{"formula": "Si(100)-(2×1) slab fully Cl-capped at the dimers, one Cl per dimer atom", "case": "etch step Cl2(g) → Cl (held as an anion, near the surface but with no covalent bond to it) + Cl (on the site's own Si and its neighbour Si), with the surface's Si-Si (the named bond) parted (the first reaction of Cl2 near the Si-Si dimer bond of (*Ge)(*Si)(*SiCl)SiCl; Ge in place of one of the site's Si neighbours), 1.18 nm² slab cell", "xc": "r2SCAN+rVV10", "Cl–Cl distance at the saddle point, bond broken by the reaction [Å]": 2.11, "lower bound for the TS imaginary mode (magnitude) [cm⁻¹]": 87}